ZrReSe3Te (P3m1) (at 4 GPa) was studied in r2SCAN+rVV10, where its average DOS within approximately ±0.2 eV of the Fermi level equals 0.586 states/eV per atom.

Within AK13, Cs2MgI4 (I4/mmm) (remark: doubtful) is found to have a directionally averaged hole effective mass (harmonic mean) of 1.295 m₀.

Within BEEF-vdW, V4C2AsSe (P-6m2) (on the lattice of Ti4C2AsSe) is found to have a theoretical energy band gap of 0.00 eV.

Within rev-vdW-DF2, AsPSr3 (Pmmn, #59) is found to have a theoretical energy band gap of 0.73 eV.

Within hybrid DFT (HSE06), B2 CoTi (+6.75% shear strain between [001] and [110]) is found to have a theoretical energy band gap of 0.00 eV. As measured, unstrained CoTi (Pm-3m) has a band gap of 0 eV (a metal, no gap).

K3RbF8 (Immm) was studied in DFT (r2SCAN) (remark: doubtful: the cell and its end members may not have kept one structure), where its mixing energy relative to RbF2 and KF2 in the I4/mmm structure equals 4.029 meV per atom.

CdHg3Se2STe (Cm) was studied in Stillinger-Weber (force field), where its wavenumber of the lowest-lying optical phonon at the Brillouin zone centre (negative if imaginary) equals 61.68 1/cm.

Within hybrid DFT (HSE06), BaCuIn (P-6m2, #187) is found to have a wavenumber of the lowest-lying optical phonon at the Brillouin zone centre (negative if imaginary) of 87.49 1/cm.